| crystal | symmetry | system | functional | remark | surface energy γ [J m⁻²] |
|---|---|---|---|---|---|
| Hf2Ta2Al3 | P6/mmm | (20-21) surface | r2SCAN meta-GGA | - | 2.26 |
| MoTbO4Cl (010) surface | C2/m | - | r2SCAN meta-GGA | - | 0.43 |
| MnFe6Ga3 | P21/m | (10-2) surface | r2SCAN meta-GGA | - | 1.41 |
| Bi$_5$HgNa$_6$(0 1 0) slab | #65 | - | r2SCAN meta-GGA | - | 0.31 |
| Sr2Al2O5 | Ima2 | (310) surface | r2SCAN+rVV10 | - | 1.41 |
| Ga$_2$Si$_2$O$_7$(1 0 0) slab | #15 | - | r2SCAN+rVV10 | - | 1.07 |
| Cs$_2$Te$_5$(1 1 0) slab | #63 | - | r2SCAN meta-GGA | - | 0.14 |
| Rb$_3$TaO$_8$(2 1 3) slab | #121 | - | r2SCAN meta-GGA | may be polar | 0.41 |
| Zr3O | P6322 | (11-20) surface | r2SCAN meta-GGA | - | 1.87 |
| Mn$_2$Nb(21-30) slab | #194 | - | r2SCAN meta-GGA | - | 2.38 |
| Cr2S3 | P-31c | (0001) surface | r2SCAN meta-GGA | may be polar | 0.89 |
| ordered Zr$_{0.75}$Ti$_{0.25}$O$_2$(0 0 1) slab | #121 | - | r2SCAN meta-GGA | - | 1.29 |